DFT results

Formula, Case, Functional, Mean Bader charge on the bonded F neighbors before the kick [e], Mean Bader charge on the bonded O neighbors before the kick [e], Mean Bader charge on the bonded Zn neighbors before the kick [e]
originally bare wurtzite ZnO(10-10) on which O has been replaced by 2 F at 4.5 per nm², "recoil ejection of ZnF from the surface, ZnF with its bridging ligands kicked collectively along the outward normal, 1 Zn–O + 4 Zn–F + 1 F–Zn bonds to the surface, Zn depth 0.88 Å below the top atom, cell area 1.34 nm², 0 K", r²SCAN, -0.76, -1.26, 1.31